{"compound": "AuCuGa2Te4", "space_group": "I-42m, #121", "method": "WC", "remark": "without LO-TO splitting", "ω_max(Γ) [cm-1]": 217}
{"compound": "CsKLi2ZrTe4", "space_group": "P2", "method": "r²SCAN", "remark": "without LO-TO splitting", "ω_max(Γ) [cm-1]": 353}
{"compound": "NaRhF6", "space_group": "R-3, #148", "method": "r2SCAN+rVV10", "average DOS within approximately ±0.2 eV of the Fermi level [states/eV per atom]": 0.677, "spin polarization near EF [%]": -100, "max. atomic spin moment ms [μ_B]": 1.096}
{"compound": "Ir5Pt3", "space_group": "P4/mmm, #123", "method": "HSE06", "remark": "without LO-TO splitting", "ω_max(Γ) [cm-1]": 204}